formula; functional; remark; 300 K min. thermal conductivity (Cahill-Pohl) [W/m·K]; Cahill minimum lattice thermal conductivity κ_min at high temperature [W/m·K]; longitudinal sound velocity [km s⁻¹]; shear-wave velocity VS [km s⁻¹]
amorphous Hf77Si15Zr8 oxynitride with 42% N; r²SCAN+rVV10; a learned potential made the glass; 0.92; 1.0; 4.84; 2.58
amorphous germanium-antimony-selenium (35 at.% Ge, 21 at.% Sb and 44 at.% Se); r²SCAN+rVV10; "a learned potential made the glass; its conductivities tend to be high"; 0.33; 0.33; 2.67; 1.46
a-Ti20.6Ta7.9La4.3O67.3; r²SCAN+rVV10; a learned potential made the glass; 1.0; 1.1; 5.41; 2.74
amorphous germanium-tellurium-selenium (13 at.% Ge, 25 at.% Te and 62 at.% Se); r²SCAN+rVV10; "a learned potential made the glass; its conductivities tend to be high"; 0.24; 0.24; 2.10; 1.15
a-Ba16.5Al14.4Hf10.3O58.8; r²SCAN+rVV10; a learned potential made the glass; 0.69; 0.74; 4.20; 2.21
a-Hf29.7Y8.4O41.5N20.4; r²SCAN+rVV10; a learned potential made the glass; 0.91; 1.0; 4.90; 2.58
amorphous Hf64Lu30Ti6 oxide; r²SCAN+rVV10; a learned potential made the glass; 0.88; 0.96; 4.64; 2.41
amorphous germanium-arsenic-tellurium-selenium (11 at.% Ge, 11 at.% As, 16 at.% Te and 62 at.% Se); r²SCAN+rVV10; "a learned potential made the glass; its conductivities tend to be high"; 0.24; 0.25; 2.13; 1.13
a-La20.2Si16.5O63.3; r²SCAN+rVV10; a learned potential made the glass; 0.78; 0.85; 4.57; 2.32
amorphous In43Ga37Al13Zn7 oxide; r²SCAN+rVV10; a learned potential made the glass; 0.99; 1.1; 5.30; 2.73
a-SnGe5SbTe3; r²SCAN+rVV10; "a learned potential made the glass; its conductivities tend to be high"; 0.38; 0.39; 3.08; 1.72
amorphous As16Ga10Te74; r²SCAN+rVV10; "a learned potential made the glass; its conductivities tend to be high"; 0.24; 0.25; 2.25; 1.20
amorphous antimony-sulfur (43 at.% Sb and 57 at.% S); r²SCAN+rVV10; "a learned potential made the glass; its conductivities tend to be high"; 0.31; 0.31; 2.47; 1.35
a-Ga22.2Zn22.2O55.6; r²SCAN+rVV10; a learned potential made the glass; 0.98; 1.1; 5.20; 2.67
amorphous In43Zn39Sn18 oxide; r²SCAN+rVV10; a learned potential made the glass; 0.91; 1.0; 4.98; 2.51
amorphous Ta39Nb31Hf18Ge12 oxide; r²SCAN+rVV10; a learned potential made the glass; 0.79; 0.85; 4.22; 2.30
a-C:H (6 at.% H, 3.468 g/cc); r²SCAN+rVV10; "a learned potential made the glass; the glass is under strong stress"; 1.8; 7.1; 17.3; 11.0
amorphous germanium-tellurium-selenium (36 at.% Ge, 35 at.% Te and 29 at.% Se); r²SCAN+rVV10; "a learned potential made the glass; its conductivities tend to be high"; 0.28; 0.28; 2.37; 1.32
amorphous Al oxynitride with 43% N; r²SCAN+rVV10; a learned potential made the glass; 1.5; 2.2; 9.05; 5.09
a-Si0.611C0.389:H (10 at.% H, 2.130 g/cc); r²SCAN+rVV10; a learned potential made the glass; 1.3; 1.6; 7.87; 4.94
amorphous Si-doped ZnO (21 cation % Si); r²SCAN+rVV10; a learned potential made the glass; 0.95; 1.1; 5.11; 2.57
a-Si25Ca16Al2.2O31.8N25; r²SCAN+rVV10; a learned potential made the glass; 1.2; 1.5; 6.93; 3.86
amorphous germanium-antimony-tellurium (16 at.% Ge, 48 at.% Sb and 36 at.% Te); r²SCAN+rVV10; "a learned potential made the glass; its conductivities tend to be high"; 0.26; 0.27; 2.36; 1.29
a-Sr20Zr20O60; r²SCAN+rVV10; a learned potential made the glass; 0.82; 0.90; 4.94; 2.55
a-HZO (Zr:Hf = 87:13); r²SCAN+rVV10; a learned potential made the glass; 1.0; 1.2; 5.74; 2.90
a-Hf18.1Al12.8Zr4.6O64.5; r²SCAN+rVV10; a learned potential made the glass; 1.1; 1.2; 5.53; 2.91
a-Hf19.8Y13Al3.2O64; r²SCAN+rVV10; a learned potential made the glass; 0.92; 1.0; 4.90; 2.59
a-Ge5Si2S3; r²SCAN+rVV10; "a learned potential made the glass; its conductivities tend to be high"; 0.63; 0.67; 4.50; 2.62
amorphous germanium-tellurium (24 at.% Ge and 76 at.% Te); r²SCAN+rVV10; "a learned potential made the glass; its conductivities tend to be high"; 0.22; 0.23; 2.13; 1.15
a-Ca20Si20O60; r²SCAN+rVV10; a learned potential made the glass; 1.0; 1.2; 5.82; 3.15
amorphous Sb33As17Se50; r²SCAN+rVV10; "a learned potential made the glass; its conductivities tend to be high"; 0.28; 0.28; 2.32; 1.25
amorphous boron-carbon (35 at.% B and 65 at.% C, 2.583 g/cc); r²SCAN+rVV10; a learned potential made the glass; 1.9; 4.2; 13.3; 7.70